(11-20) ordered CdS0.5Te0.5 surface in #156, t_film = 8.6 Å / HSE06 / calculated bandgap energy 2.47 eV
BiSb3S3Te3, Cl substituting for Te (site 1 of 3) in a sheet, 1 in 6 / revPBE+D3(BJ) (remark: doubtful) / WF 3.90 eV
ordered Ge2Sn0.5Si0.5N4 in #160 / LDA / average volume per atom 9.9 Å3/atom
ordered In0.5Ga0.5S0.5Te0.25Se0.25 in #157, neutral S_In (next to 1 In, 1 Se and 2 Te), 24 atoms per supercell, pure elements as reference / PBEsol+D3 (remark: doubtful: it includes the strain energy of another functional's geometry) / energy of formation 1.11 eV
ordered GaP0.4As0.6 in #8, neutral As_P, 30 atoms per supercell, pure elements as reference / r2SCAN / energy of formation 0.12 eV
Si4C3Ge in #121, P_Si, 1 out of 16 / PBE / cell parameter a 4.704 Å / c-axis lattice parameter 9.166 Å / ⟨d_NN⟩ (dopant site, 3-fold coordination) 1.899 Å / atomic volume change ΔΩ/Ω_0 -0.627 %
Li11Mg in P-6m2, neutral Li vacancy (site 2 of 6), 48-atom cell, Li-rich / MACE-MPA-0 (machine-learned potential) / energy of formation 0.55 eV
(010) Zn2CdSe3 surface in #44, t_film = 18.7 Å / PBE0@PBE / calculated bandgap energy 2.69 eV
Ga2Sr in #191 / MS2 / electronic DOS in a window of about ±0.4 eV centered on the Fermi energy 0.437 states/eV per atom
Ge2Si3 in Cm, As substituting for Si (site 4 of 6), 1 in 18 / PET-OMAD-S (machine-learned potential) / substitution energy E_sub 0.41 eV
NiNa2Cl4 in #55 / PBE / magnetic moment 0.29 Bohr magnetons per atom
AlFe2BiO6 in #146 / HSE06 / calculated max. energy gap near E_F 2.745 eV / calculated energy separation between the highest filled and lowest empty states 2.745 eV / highest spin magnetic moment among all atomic sites 3.936 μ_B
Si2CGe in #115, B_C, 12.5% B substitution / r2SCAN / electronic DOS in a window of about ±0.4 eV centered on the Fermi energy 0.168 states/eV per atom
BeBrCl in #46 / PBEsol+D3 / mixing energy relative to BeCl2 and BeBr2 in the Ibam structure 2.738 meV/atom
(100) ordered Mg0.5Zn0.5Te surface in #31, t_film = 4.5 Å / PW91 / CBM depth below vacuum 2.73 eV
In3GaAs4 in Cm / PBE / average volume per atom 28.2 Å3/atom
alpha-cristobalite SiO2 in P41212, (001) surface, 5.3 Å film / PBEsol / mean nearest-neighbour distance 1.572 Å / geometric slab thickness excluding atomic radii 3.543 Å / minimum nearest-neighbour distance 1.528 Å
(100) FeCo surface in #65, t_film = 5.6 Å / PBEsol / WF 4.25 eV
GaAlB4N6 in P3m1, Pb substituting for Al, 1 in 4 / PBE / cell parameter a 2.785 Å / c-axis lattice parameter 14.10 Å / ⟨d_NN⟩ (dopant site, 4-fold coordination) 2.096 Å / atomic volume change ΔΩ/Ω_0 3.287 %
(010) Pb6SeS5 surface in #12, t_film = 6.4 Å / r2SCAN (remark: doubtful: it includes the strain energy of another functional's geometry) / E_surf 0.68 J/m2
AlNb6SiC4 in #187, B_C (site 2 of 2), 1 out of 16 / PBE (remark: doubtful: it includes the strain energy of another functional's geometry) / substitution energy E_sub -0.07 eV
CGeSi4 in #44 / PBEsol / formation enthalpy 0.25 eV/atom
AlGa2P3 in #156, neutral V_Ga (site 2 of 2), 24 atoms per supercell, pure elements as reference / SevenNet-l3i5 (machine-learned potential) / energy of formation 3.31 eV
wurtzite AlAs in P63mc, (11-20) surface, 4.0 Å film / PBE / mean nearest-neighbour distance 2.422 Å / geometric slab thickness excluding atomic radii 2.455 Å / minimum nearest-neighbour distance 2.422 Å